| crystal | space group | system | method | result |
|---|---|---|---|---|
| CdHgSTe | Pmm2, No. 25 | biaxial ε∥ = +0.8%, (001) plane | PET-MAD-S 1.6 (machine-learned potential) | E_strained − E_unstrained 0.479 meV atom⁻¹; average in-plane stress (tensile positive) 0.309 GPa |
| Al₃PSb₂ | I4̄m2, No. 119 | biaxial ε∥ = +1%, (110) plane | r2SCAN | E_strained − E_unstrained 1.642 meV atom⁻¹; average in-plane stress (tensile positive) 0.991 GPa |
| Al₂B₄N₃P₃ | C222, No. 21 | uniaxial [100] strain of +1.5% | r2SCAN | E_strained − E_unstrained 2.520 meV atom⁻¹; uniaxial tensile stress (negative in compression) 5.443 GPa |
| V₆Mo₃MnCr₂ | Cmmm, No. 65 | uniaxial [010] strain of -1.2% | PET-OMat-S (machine-learned potential) | E_strained − E_unstrained 0.696 meV atom⁻¹; uniaxial tensile stress (negative in compression) -1.399 GPa |
| Cs₂LiAlCl₆ | Fm3̄m, No. 225 | biaxial ε∥ = +1.5%, (111) plane | r2SCAN | E_strained − E_unstrained 1.975 meV atom⁻¹; average in-plane stress (tensile positive) 0.791 GPa |
| InGa₃Sb₃As | Pmm2, No. 25 | uniaxial [100] strain of +0.75% | PBEsol | E_strained − E_unstrained 0.373 meV atom⁻¹; uniaxial tensile stress (negative in compression) 0.560 GPa |
| GaAl4P5 | I-4 | -0.8% biaxial strain in the (001) plane | PBEsol | E_strained − E_unstrained 1.102 meV atom⁻¹; average in-plane stress (tensile positive) -1.055 GPa |
| WMo₂Cr | F4̄3m, No. 216 | biaxial ε∥ = -0.75%, (001) plane | LDA | E_strained − E_unstrained 2.840 meV atom⁻¹; average in-plane stress (tensile positive) -4.508 GPa |
| AuCd-type MoIr | - | uniaxial [001] strain of -2% | MACE-MPA-0 (machine-learned potential) | E_strained − E_unstrained 9.623 meV atom⁻¹; uniaxial tensile stress (negative in compression) -10.49 GPa |
| RbIn₂TlSe₄ | P6̄m2, No. 187 | biaxial ε∥ = +2%, (101̄0) plane | r2SCAN | E_strained − E_unstrained 4.851 meV atom⁻¹; average in-plane stress (tensile positive) 1.355 GPa |
| Cu₂GeSSe₂ | Cmc2₁, No. 36 | biaxially strained by +2.4% in the (010) plane, cell otherwise fixed | PBEsol | E_strained − E_unstrained 11.78 meV atom⁻¹; average in-plane stress (tensile positive) 3.717 GPa |
| rock-salt SrO | Fm3̄m, No. 225 | +1% [110] uniaxial strain, lateral dimensions fixed | PBEsol | E_strained − E_unstrained 0.826 meV atom⁻¹; uniaxial tensile stress (negative in compression) 1.669 GPa |
| Rb2CuAgZn2Se4 | C2/m | -2.4% uniaxial strain along [100], other dimensions held | MACE-MPA-0+D3(BJ) (machine-learned potential) | E_strained − E_unstrained 2.246 meV atom⁻¹; uniaxial tensile stress (negative in compression) -1.173 GPa |
| beta-WP₂ | - | biaxial ε∥ = -1%, (100) plane | MACE-MPA-0 (machine-learned potential) | E_strained − E_unstrained 3.777 meV atom⁻¹; average in-plane stress (tensile positive) -4.227 GPa |
| alpha-CaF₂ | - | applied [001]–[110] shear of +2.25% | r2SCAN | E_strained − E_unstrained 0.747 meV atom⁻¹; shear component of the stress tensor 0.791 GPa |
| sinoite (Si₂N₂O) | - | biaxial ε∥ = +0.8%, (100) plane | PET-MAD-S 1.6 (machine-learned potential) | E_strained − E_unstrained 1.329 meV atom⁻¹; average in-plane stress (tensile positive) 2.251 GPa |